- (100) TiSiC2 surface in #115, film thickness 7.9 Å: HSE06 hybrid DFT ionisation energy 4.8 eV
- (110) Tl4ZrTe4 surface in #12, film thickness 16.2 Å: TM ionisation energy 4.5 eV